Simulation summary

crystal; symmetry; case; functional; remark; compression modulus [GPa]
SrCa3O4; Pm-3m; -; PBEsol+D3; -; 111
Sc₂OS₂; P4/nmm, tetragonal; -; HSE06+D3(BJ); -; 103
Hg₅Cd₂S₄Se₃; R3m, rhombohedral; -; Stillinger-Weber (force field); -; 60
HfCo7; P-6m2; -; DFT (PBEsol); -; 212
PbN₃Br; P2₁/m, monoclinic; -; DFT (PBEsol); -; 45
CoFe₂Pt₃; Pmm2, orthorhombic; -; PET-OMat-S (machine-learned potential); -; 160
InKCs₂Cl₄; Cm, monoclinic; -; SevenNet-0 (machine-learned potential); -; 8
GaBiO₂S; P4mm, tetragonal; -; DFT (PBEsol); -; 106
CsVN2; Fd-3m; -; PET-MAD-S 1.6 (machine-learned potential); -; 107
Cu₄PtCo₃; P2/m, monoclinic; -; EAM (force field); -; 147
In₂Cu₂PtCoZr₂; P4̄m2, tetragonal; -; DFT (r2SCAN); -; 139
PtIrBaS₆; P312, trigonal; -; MACE-MPA-0 (machine-learned potential); -; 46
GaInZnSe₃Te; P1, triclinic; P1 order with 67% unlike pairs; PET-OMat-S (machine-learned potential); -; 31
rubidium monoxide (Rb₂O); Fm3̄m, cubic; on the lattice of K2O; DFT (r2SCAN); -; 60
CoTaGe; P4̄3m, cubic; -; MACE-MPA-0 (machine-learned potential); -; 153
Ga₂AuRh₄Fe; P4/mmm, tetragonal; -; PET-OMat-S (machine-learned potential); doubtful: it relaxed to a cell whose proportions differ from the given one's by over 8%; 186